First-principles data

Compound & Case & Functional & Remark & e$_{33}$ [C m⁻²] & e$_{31}$ [C m⁻²] & e$_{32}$ [C m⁻²] & e$_{15}$ [C m⁻²] & e$_{24}$ [C m⁻²] \\
\hline
Pca2₁ ZrO$_2$ with 12.5% Ti on the cation sites & (001) film at -2% biaxial strain, one quasi-random Zr28Ti4O64 cell, single domain, axis 1 the long one and 3 along the polarization as counted from fluorite & r²SCAN & not checked against measurements & -1.44 & -2.70 & -2.83 & -0.38 & 0.89 \\